Computed values

## Pca2_1 HfO2 (110) slab in vacuum (8 cation layers), polar axis c, with 3 NH3 taken up on each face per 36 Å² cell
r2SCAN on r2SCAN+rVV10 geometries results
remark: not checked against measurements; some molecules are loosely bound and turn easily; sensitive to the arrangement of H
magnitude of the vacuum-level offset between the two faces: 0.01 eV

## substrate-free Hf0.5Zr0.5O2 film 5 cation layers thick, cut parallel to the (111) plane of the monoclinic P21/c crystal, Hf and Zr in alternate planes, with 1 H2O taken up on each face per 49 Å² cell
PBEsol on r2SCAN+rVV10 geometries results
remark: not checked against measurements; sensitive to the arrangement of H
magnitude of the vacuum-level offset between the two faces: 0.03 eV

## Pca2_1 ZrO2 (100) slab in vacuum (6 cation layers), polar axis c, with 1 HF taken up on each face per 26 Å² cell
PBEsol on r2SCAN+rVV10 geometries results
remark: not checked against measurements; sensitive to the arrangement of H
magnitude of the vacuum-level offset between the two faces: 0.00 eV